compound & system & method & remark & position of the band's lowest-lying mode in the harmonic approximation [cm-1] & ν̃_harm of the band's highest-wavenumber component [cm-1] \\
\hline
α-cristobalite SiO2(101) with 4.9 single silanols per nm² & band of the antisymmetric deformation of CH3 bonded to Al (4 modes per cell) at the reacting site after the step Hf-O-H* + AlMe3 → Hf-O-AlMe2* + CH4 (earlier: HfCl4 binds at O-H and loses Cl as HCl, then H2O replaces the grafted group's Cl with OH, releasing HCl (three times)), 1.6 nm² cell & r2SCAN+rVV10 & such values missed their lab check in r2SCAN+rVV10; the product may have lower forms & 1434 & 1446 \\